Computed values

Task: estimate the DFT-r2SCAN result for RaPd2P2 (P4/nmm).
Answer: V/N 21.8 Å³ per atom

Q: What does DFT-HSE06 give for MgBeSe2 (Pna2_1, orthorhombic)?
A: The computed minimum direct band gap is 4.16 eV.

Task: estimate the r2SCAN+rVV10 result for Zr3V2As3 (P4/nmm, tetragonal).
Answer: density 7.21 g cm⁻³, energy relative to the most stable decomposition products 25 meV atom⁻¹, E_coh 5.68 eV/atom and DOS at the Fermi level 0.44 per eV per atom

Q: What does DFT-r2SCAN give for V2Si2O9 (P-3m1, trigonal)?
A: The E_form is -2.68 eV/atom.

Q: What does PBEsol (on a learned potential's structures, which DFT didn't relax again where its forces were small, with any size correction from that potential's own relaxations) give for MgAl2O4 spinel (Fd-3m) (ion: Mg, by: vacancy, directions: 3)?
A: The magnesium vacancy migration energy for three-dimensional diffusion is 0.35 eV.

Q: What does PBEsol give for HfO2: the (−111) surface of monoclinic HfO2 with 3 O and 2 H added, structure 25f415?
A: The net change in energy since the start is -0.54 eV.

Task: estimate the DFT-PBE result for TiAsS (Immm, orthorhombic).
Answer: magnetic moment per atom 0.00 μB per atom

Q: What does DFT-r2SCAN give for TiIr3B4 (P63/m)?
A: The magnetic moment per atom is 0.00 μB per atom.

Q: What does DFT-r2SCAN give for Sr2Pd2Tl (Immm, orthorhombic)?
A: The magnetic moment per atom is 0.08 μB per atom.

Task: estimate the r2SCAN+rVV10 result for a (1 1 0) slab of Pt3PbH (Pm-3m, cubic) (another cut of the same face) (remark: perhaps lowered by a distortion).
Answer: E_surf 0.57 J/m²

Q: What does DFT-r2SCAN give for OsRh2Ir2 (I4/mmm)?
A: The density is 18.54 g cm⁻³, the energy relative to the most stable decomposition products is 13 meV atom⁻¹, the E_coh is 6.66 eV/atom and the DOS at the Fermi level is 1.00 per eV per atom.

Q: What does r2SCAN+rVV10 give for K2TiTeO6 (Fm-3m)?
A: The E_form is -2.17 eV/atom.

Q: What does HSE06, with the vacuum from r2SCAN+rVV10 give for the (101) surface of FeSi4P4 (P1)?
A: The ionisation potential at the HSE06 level is 5.91 eV and the electron affinity χ calculated with HSE06 is 4.06 eV.

Task: estimate the DFT-HSE06 result for CaPb(OH)4 (P2/m, monoclinic).
Answer: computed band gap 3.37 eV

Task: estimate the r2SCAN+rVV10 result for In3SnCl5 (Pc).
Answer: magnetic moment per atom 0.00 μB per atom

Task: estimate the DFT-r2SCAN result for a (2 0 -1) slab of monoclinic tungsten diphosphide.
Answer: work function φ 5.36 eV